Calculated properties

| formula | symmetry | system | functional | distance between the top and bottom atomic planes of the slab [Å] |
|---|---|---|---|---|
| antifluorite Li2S | Fm-3m, cubic | (110) surface, thickness t = 4.0 Å | r²SCAN | 1.774 |